First-principles data

GeO2 in non-crystalline form, reaction Ge-O + NH3 → Ge-NH2 + H-O of one molecule with one Ge-O bond, after reaction, site: 1.76 Å Ge–O bond selected for low product energy, Ge coordinated by 4 O, leaving O by 2 Ge, angle to the bond 142° by r2SCAN+rVV10 (remark: a learned potential made the glass) → distance from the attacked Ge to the leaving O 3.54 Å, distance from the attacked Ge to the molecule's N 1.81 Å, distance from the molecule's N to the transferred H 1.64 Å, distance from the leaving O to the transferred H 1.01 Å